When Ca2Mo3O8 (P6_3mc, hexagonal) is calculated with HSE06, the theoretical min. direct gap is 2.78 eV, the crystallographic density Dx is 5.08 g/cc and the decomposition energy (negative if stable) is 20 meV per atom.
When SnSe4 (I-42d, tetragonal) is calculated with HSE06, the theoretical min. direct gap is 1.68 eV.
When KGe3P3 (Pbam, orthorhombic) is calculated with HSE06, the theoretical min. direct gap is 2.08 eV.
We ran HSE06 on Bi6SeO12 (R-3) and found that its theoretical min. direct gap is 3.25 eV.
When KGa2RuO6 (Cmcm, orthorhombic) is calculated with HSE06, the theoretical min. direct gap is 2.51 eV.
When SrSnTe2 (Pmn21) is calculated with HSE06, the theoretical min. direct gap is 1.18 eV and the theoretical band gap in the presence of spin-orbit coupling is 1.10 eV.
When BiCu2SbS4 (Pmn2_1, orthorhombic) is calculated with HSE06, the theoretical min. direct gap is 1.67 eV.
When Ge11Se20F4 (P-4, tetragonal) is calculated with HSE06, the theoretical min. direct gap is 2.53 eV.